r²SCAN+D3(BJ) run on Be1 Se2 Zn1 in Pmc21, orthorhombic (remark: doubtful: it includes the strain energy of another functional's geometry) finished: energy relative to the Pmn21 structure = 3.39 meV/atom
r²SCAN+D3(BJ) run on Be1 Cd1 O2 in P-4m2, tetragonal finished: energy relative to the Pmn21 structure = 98.60 meV/atom